DFT results

Hf-Be compound HfBe5 (space group P6/mmm), r2SCAN lattice parameters and atomic positions / r2SCAN+SOC + Boltzmann transport with a constant relaxation time (remark: the same calculation in r2SCAN missed its lab check on Hall coefficients for a constant mean free path) / ordinary weak-field Hall coefficient at 295 K (negative if electron-like) (field along a): 6.51 ×10⁻¹⁰ m³/C / ordinary weak-field Hall coefficient at 295 K (negative if electron-like) (field along c): 9.84 ×10⁻¹⁰ m³/C / ordinary weak-field Hall coefficient at 295 K (negative if electron-like) (averaged over directions): 7.62 ×10⁻¹⁰ m³/C
interstitial H in a-InGaZnO4 cooled at a rate of 3 K ps⁻¹, OH species in charge state -1, O–Ga bond length 1.86 Å, O–Zn bond length 1.96 Å, nonbonded H···O 1.76 Å to the next O / r²SCAN (remark: a learned potential made the glass; this method's wavenumbers just missed their lab check) / harmonic O-H stretch wavenumber: 3376 cm-1 / O-H bond length: 0.982 Å / Bader charge of H: 0.61 e
hydroxylated α-cristobalite SiO2(101) with 4.9 single silanols per nm², etch step (*NH)3SiF + H(g) → (*NH)2SiF• + *NH2 (H• breaking the Si-N back bond, from the N side; NH in place of three of the site's O neighbours), simulation cell with a 1.63 nm² cross-section parallel to the surface / RPBE//r2SCAN+rVV10 (remark: r2SCAN+rVV10 missed its lab check on barriers; semilocal DFT tends to lower or remove radicals' barriers; the saddle covers only part of the step) / activation barrier (from the adsorbed state): 0.65 eV / transition-state energy (relative to the separated reactants): 0.75 eV / reverse barrier (from an intermediate): 0.53 eV / overall barrier (largest rise from any state to a later one): 0.75 eV
amorphous Al2O3 with 7.2 OH/nm², tricarbonyl(cycloheptatriene)molybdenum adsorbed on a full inhibitor layer of acetic acid (bound by AcOH + OH* → C2H3O2* + H2O; 5.4 per nm²), surface cell area 1.11 nm², p = 10 Pa / transition-state theory on ωB97M-V//r2SCAN+rVV10 (remark: not checked against measurements; one patch of a glass that a learned potential made; the reference layer relaxed to a lower form; the slab has a lower form; with estimated vibrations) / log10 of the equilibrium fractional coverage by the intact molecule, ignoring reactions (250 °C): -7.2
gaseous ReO3H, name: hydridotrioxorhenium / ωB97X-D3(BJ) / zero-point energy: 0.482 eV / lowest harmonic wavenumber: 249 cm-1 / highest harmonic wavenumber: 2186 cm-1
neutral Sr atom interacting with a neutral Te atom in vacuum, lowest state found, E(AB) − E(A) − E(B) / scalar-relativistic PBE0 (remark: not checked against measurements) / interaction energy (1.3 Å apart): 81.89 eV / interaction energy (1.4 Å apart): 57.07 eV / interaction energy (1.5 Å apart): 39.73 eV / interaction energy (1.6 Å apart): 27.71 eV / interaction energy (1.8 Å apart): 13.05 eV / interaction energy (2 Å apart): 4.890 eV
molybdenum silicide (MoSi2) (space group I4/mmm), freestanding nanowire (growth direction [110], diameter 0.47 nm), 6 atoms per unit cell, composition Mo2Si4 / PBEsol on rescaled r2SCAN geometries (remark: partly reconstructed from the ideal cut; functionals differ widely on its moments; its moments gain little, and may vanish with more k-points) / density of states at the Fermi level: 0.601 states/(eV atom)
the gas-phase ion-pair formation e⁻ + ZnH(NEt2) → ZnH⁻ + NEt2⁺ (rearranged) + e⁻ / CCSD(T)//ωB97X-D3(BJ) (remark: not checked against measurements) / thermochemical threshold energy at 0 K: 7.61 eV
amorphous phase of In-Ga-Zn-O with 2:1:1 cation stoichiometry, In atom (bonded to 6 O at 2.09 to 2.41 Å), non-defective cell, melt-quench realization 3 / LAK on r2SCAN geometries (remark: such values missed their lab check, which had only other elements; a learned potential made the glass; the sign means little, as η is near 1) / quadrupole coupling C_Q of ¹¹⁵In: -185 MHz
gas-phase ion-pair formation e⁻ + MoCp2Me2 → MoCp2Me⁺ + CH3⁻ + e⁻ / ωB97M-V//ωB97X-D3(BJ) (remark: not checked against measurements; a ground state's spin is unsure) / thermochemical threshold energy at 0 K: 7.61 eV
borophosphosilicate glass with three B and two P to 14 Si (modelled as Si28B6P4O75), one H2O molecule / transition-state theory on r2SCAN on r2SCAN+rVV10 geometries (remark: not checked against measurements; the glass is a bond-switching model; uncertain by an order of magnitude or more; a real film may be far more permeable; in some cells a lower path may be missing) / log10 of the permeability in mol/(m s Pa) (dilute gas, 200 °C, median over 5 cells): -18.7 / log10 of the permeability in mol/(m s Pa) (dilute gas, 400 °C, median over 5 cells): -17.8 / log10 of the permeability in mol/(m s Pa) (dilute gas, 900 °C, median over 5 cells): -16.7
parallel bilayer of SnS2 on HfS2 with its upper layer shifted 5/6 of the cell's long diagonal from AbC CaB stacking, sites lettered from the bottom, anions in capitals, strained to a common lattice, AbC AbC is at 1/3 / r2SCAN+rVV10 (remark: not checked against measurements) / energy relative to AbC AbC stacking: 47.50 meV per unit cell / interlayer spacing between the facing atomic planes: 3.428 Å / electrostatic potential step (vacuum above minus below): 40.6 mV
(21-33)-twin boundary in A3-structured Hf / r²SCAN (remark: not checked against measurements; may depend on the cell's size) / work of separation: 3.32 J/m²
the gas-phase dissociative ionization e⁻ + PtBr3 → PtBr2 + Br⁺ + 2 e⁻ / ωB97M-V//ωB97X-D3(BJ) (remark: not checked against measurements) / thermochemical threshold energy at 0 K: 13.16 eV
single Bi atom on freestanding 1T-PtS2 monolayer with one S vacancy in the top S layer / HSE06+rVV10 on r2SCAN+rVV10 geometries (remark: not checked against measurements; may not be converged) / barrier to pass through the sheet from where it lands (from above): 3.29 eV / barrier to pass through the sheet from where it lands (from below): 1.54 eV
the Σ3 (55-7)/(-1-13)[1-10] asymmetric tilt grain boundary in fcc Ag / r²SCAN (remark: this method missed its lab check; may depend on the cell's size) / grain boundary energy: 0.374 J/m² / excess volume per area: 0.22 Å